First-principles data

## LiZrPd (space group P4/nmm)
r²SCAN results
Zr 4d contribution to N(E_F) in states per eV per Zr atom: 0.62
Pd 4d contribution to N(E_F) in states per eV per Pd atom: 0.11

## MnCu5Au6 (space group P2/m)
r²SCAN results
Mn 3d contribution to N(E_F) in states per eV per Mn atom: 0.33
Cu 3d contribution to N(E_F) in states per eV per Cu atom: 0.092
Au 5d contribution to N(E_F) in states per eV per Au atom: 0.088